DFT results

Q: What does transition-state theory on HSE06-D3(BJ)//r2SCAN+rVV10 give for the reaction O-H* + Hf(NMe2)4 → O-Hf(NMe2)3* + HNMe2 (Hf(NMe2)4 = tetrakis(dimethylamido)hafnium) at a full inhibitor layer of butyl(dimethylamino)dimethylsilane (bound by SiMe2(nBu)(NMe2) + H* → SiC6H15* + C2H7N; 2.5 per nm²), less one molecule per cell, on non-crystalline HfO₂ with 6.7 surface OH groups per square nanometer (A = 1.19 nm², P = 10 Pa) (remark: not checked against measurements; one patch of a glass that a learned potential made; with estimated vibrations)?
A: The log₁₀ of the net reaction rate per surface site (s⁻¹) at 150 °C, side reactions ignored is -0.2, the log₁₀ of the net reaction rate per surface site (s⁻¹) at 250 °C, side reactions ignored is -1.4 and the log₁₀ of the net reaction rate per surface site (s⁻¹) at 350 °C, side reactions ignored is -2.3.